## CCHCHCCHC(ads) → CCHCHC(ads) + CHC(ads) on Co(0001)
RPBE//rev-vdW-DF2 results
remark: the saddle has no imaginary mode on a rigid slab; the barrier may be too low, as DFT didn't follow the whole path
energy barrier for the surface reaction from the adsorbed initial state: 1.02 eV

## gaseous HfCl4(NCMe), name: (acetonitrile)tetrachlorohafnium
binary-encounter-Bethe (BEB) theory on Hartree-Fock orbitals with an ωB97M-V threshold results
remark: not checked against measurements; Hartree-Fock's electronic state may differ from DFT's
electron-impact total ionization cross section (TICS) at 12 eV: 0.319 Å²
electron-impact total ionization cross section (TICS) at 15 eV: 2.64 Å²
electron-impact total ionization cross section (TICS) at 20 eV: 7.84 Å²
electron-impact total ionization cross section (TICS) at 30 eV: 14.9 Å²
electron-impact total ionization cross section (TICS) at 50 eV: 20.6 Å²
electron-impact total ionization cross section (TICS) at 70 eV: 21.8 Å²

## the reaction CoCp2* → Co(cyclo[CCHCHCHCH])(Cp)* + H* on Co/Si-terminated CoSi(100) precovered with 20.5 Co per nm², 1.56 nm² cell
rev-vdW-DF2 results
remark: this method missed its lab check on clean surfaces' barriers
transition-state energy relative to the gas-phase reactant: -1.35 eV
transition-state destabilization relative to the clean surface, both energies referenced to the gas (positive = less stable): -0.13 eV

## Si(100)-(2×1):H with one H on each dimer atom, etch step (*Ge)(*Si)(*SiH)SiH + HCl(g) → (*Ge)(*Si)SiHCl + *SiH2 (HCl breaking the Si-Si dimer bond; Ge in place of one of the site's Si neighbours), 1.18 nm² supercell
HSE06-D3(BJ)//r²SCAN+rVV10 results
remark: not checked against measurements
adsorption energy E_ads prior to reaction, with negative values for exothermic adsorption: -0.18 eV
reaction energy ΔEr from the isolated reactants to the product: -0.95 eV

## hydrolytic cleavage of the titanium–oxygen bond of the TiO2 model compound Ti(OH)3-OTi(OH)3 by H2O in an aqueous medium, pure-water hydrolysis, 3 explicit water molecules added
r²SCAN-D4/SMD//B3LYP-D4 results
remark: this method missed its lab check; includes the metal's uptake of water; the metal may hold too few waters; forms with a further bridge, which can be much lower, were left out
ΔGRC relative to isolated reactants (T = 25 °C): -6.4 kJ mol⁻¹
ΔG‡ (Ti–O cleavage, 25 °C, vs. separated reactants): 39.0 kJ mol⁻¹
ΔGPC relative to isolated reactants (T = 25 °C): 25.4 kJ mol⁻¹

## clean W(110), C atom (bonded to 2 H, C and Ru; one of 2 alike) of intact adsorbed tricarbonyl(2,3-dimethylbutadiene)ruthenium, adsorption density 0.88 nm⁻²
RPBE ΔSCF on r²SCAN+rVV10 geometries results
remark: not checked against measurements; at best metastable, as a reacted form is lower
core-level C 1s binding-energy shift (relative to C bonded to 2 H, C and Ru in gaseous Ru(dmbd)(CO)3, after adding the adsorbate-free surface's work function): -1.34 eV

## InGaZnO4 in P2/m, nitrogen replacing oxygen, ordered-cation cell, O site, neighbours 2 Ga + 2 Zn, d_avg = 2.03 Å, M = 2 μB (q = +1), M = 1 μB (q = 0), metastable at q = +1
DD-r²SCAN + one-dimensional multiphonon theory with HSE06 coupling results
remark: one charge is never the lowest (negative U); from an extrapolated curve; near or past the s-wave limit, so it only shows fast capture; such values missed their lab check badly, and real capture can be far faster
direct nonradiative multiphonon hole capture cross section at room temperature, initial charge state 0: 2.7e-14 cm²

## amorphous ternary oxide containing indium and zinc in a mole ratio of 1 to 5, O atom (bonded to 2 In and 2 Zn; 2.76 Å from the defect) at an O vacancy holding two H (charge 0; as two H on metals; the missing O was bonded to 3 In; nearest metals In at 2.0 Å, In at 2.3 Å, In at 2.8 Å, Zn at 3.5 Å and Zn at 3.6 Å)
r2SCAN results
remark: such values missed their lab check; a learned potential made the glass
¹⁷O quadrupole coupling constant (C_Q): 1.54 MHz
electric-field-gradient (EFG) asymmetry η: 0.89

## the reaction Ir(cod)* → Ir* + cod* on Si-terminated IrSi(011) (axes b < a < c), cod: 1,5-cyclooctadiene
rev-vdW-DF2 results
remark: this method puts whole depositions too far uphill
reaction energy with each species adsorbed separately: 1.41 eV

## reaction Mo(PhEt)* → Mo* + PhEt* on Mo(321), PhEt: ethylbenzene
r²SCAN+rVV10//rev-vdW-DF2 results
remark: this method puts whole depositions too far uphill
reaction energy with each species adsorbed separately: 0.19 eV

## Sc5Re2C7 in Cmmm, r²SCAN meta-GGA geometry, axes labelled b, a, c from longest to shortest
PBEsol + Boltzmann transport with a constant mean free path results
remark: the same calculation in r2SCAN missed its lab check; so anisotropic that a polycrystal's value can lie far from the mean
1/(e·abs(mean RH)) at 295 K: 0.897 ×10²² cm⁻³
295 K Hall mobility per nm of MFP: 2.42 cm²/Vs

## CH3NC(CH3)NCH2 on Rh(111)
r²SCAN+rVV10//rev-vdW-DF2 results
remark: the same calculation in rev-vdW-DF2 missed its lab check on binding energies; the slab's lower magnetic state isn't used
Gibbs adsorption energy within the harmonic approximation at 200 °C and 10 Pa: -1.97 eV
Gibbs adsorption energy within the harmonic approximation at 300 °C and 10 Pa: -1.67 eV
Gibbs adsorption energy within the harmonic approximation at 400 °C and 10 Pa: -1.37 eV